{"formula": "entrance-channel complex of the gas-phase BBr(CH2CH3)2 + Zn(C2H5)2 → B(CH2CH3)3 + Zn(C2H5)Br exchange reaction", "case": "in the singlet electronic state", "xc": "PW6B95-D3(BJ)//ωB97X-D3(BJ)", "remark": "not checked against measurements", "enthalpy at 298 K relative to the separated reactants [kJ/mol]": -25.9}
{"formula": "reaction Ru(C6H6)(tmm)* → Ru(CH2C(CH)CH2)(C6H6)* + H* on Ru(0001) precovered with 10.1 H per nm²", "case": "1.59 nm² cell, tmm: trimethylenemethane", "xc": "harmonic transition-state theory on optB88-vdW//rev-vdW-DF2", "remark": "the same calculation in rev-vdW-DF2 missed its lab check on clean surfaces' barriers; the search may have missed a lower arrangement of the layer; may be too fast, as any rise to the separated fragments isn't counted", "log10 of the forward rate constant in s⁻¹ (200 °C)": 7.8, "log10 of the forward rate constant in s⁻¹ (300 °C)": 8.6, "log10 of the forward rate constant in s⁻¹ (400 °C)": 9.3}
{"formula": "hydroxylated α-Al2O3(0001) surface with 15.3 bridging OH groups per nm²", "case": "gain peak (mostly the O-H stretch of weakly hydrogen-bonded OH bonded to two Al) in the infrared difference spectrum (after less before, reacting groups only, field normal to the surface, 20 cm-1 line width) of the step O-H* + Hf(MeCp)2Me(OMe) → O-Hf(MeCp)2(OMe)* + CH4, 1.4 nm² supercell", "xc": "r2SCAN+rVV10", "remark": "not checked against measurements; the product may have lower forms", "infrared intensity gained (per cell, as that of one line of the same height) [km/mol]": 18}
{"formula": "interstitial H near the interface of SiO2 on 4H-SiC(1-100)", "case": "5.6 Å into the 4H-SiC from interface 2, bonded to 1 C at charge +1, bonded to 4 Si at charge -1", "xc": "hybrid DFT (HSE06)", "remark": "one site in one model; a metastable level; this method missed its lab check; includes rebonding", "vertical level above valence band of 4H-SiC (charge 0 to -1) [eV]": 2.01, "relaxation energy after the vertical transition (charge 0 to -1) [eV]": 0.85, "vertical level above valence band of 4H-SiC (charge -1 to 0) [eV]": 0.53, "relaxation energy after the vertical transition (charge -1 to 0) [eV]": 0.63, "mass-weighted displacement ΔQ between the charge states (0/-1) [amu^½ Å]": 3.5}